Calculated properties

Task: estimate the mBJ result for KAlSiO4 in I-4 (-1.5% biaxial strain in the (001) plane, other dimensions held).
Answer: calculated smallest direct gap 7.993 eV

Q: What does hybrid DFT (HSE06) give for cubic Sc$_{4}$SrBaO$_{8}$ in F$\bar{4}$3m?
A: The calculated smallest direct gap is 5.558 eV.

Task: estimate the evGW0@PBEsol result for orthorhombic Al$_{3}$InP$_{4}$ in Amm2 (-1% biaxial strain in the (100) plane).
Answer: calculated smallest direct gap 2.179 eV

Q: What does r²SCANh give for trigonal Nb$_{3}$TeI$_{7}$ in P3m1?
A: The calculated smallest direct gap is 1.185 eV.

Q: What does r²SCAN+D3(BJ) give for tetragonal SeO$_{3}$ in P$\bar{4}$2$_{1}$c?
A: The calculated smallest direct gap is 3.076 eV.

Q: What does r²SCANh give for Ca6SnSiO2 in P4/mmm?
A: The calculated smallest direct gap is 0.557 eV.

Q: What does HSE06+D3 give for CF5NS2 in P-1?
A: The calculated smallest direct gap is 4.833 eV.

Task: estimate the DFT (r2SCAN) result for triclinic In2AlGaSe4 in P1.
Answer: calculated smallest direct gap 1.093 eV

Q: What does DFT (r2SCAN) give for monoclinic GaAlFe$_{2}$K$_{2}$H$_{12}$ in C2 (-1.5% biaxial strain in the (001) plane)?
A: The calculated smallest direct gap is 1.747 eV.

Q: What does r²SCAN0 give for cubic Li$_{6}$PO$_{5}$I in F$\bar{4}$3m?
A: The calculated smallest direct gap is 8.190 eV and the median energy of the optical transitions is 11.93 eV.

Task: estimate the HSE06+D3 result for monoclinic Sb$_{4}$As$_{2}$TeS$_{3}$ in Cm (+1.6% uniaxial strain along [010], other dimensions held).
Answer: calculated smallest direct gap 0.673 eV, energy relative to the unstrained cell 1.686 meV/atom and uniaxial stress, positive in tension 1.386 GPa

Task: estimate the hybrid DFT (HSE06) result for alpha-Bi$_{2}$O$_{3}$ (+4.5% biaxial strain in the (001) plane, other dimensions held).
Answer: calculated smallest direct gap 3.678 eV
In the lab, unstrained Bi2O3 (β, tetragonal, P-421c) shows a band gap of 2.58 eV.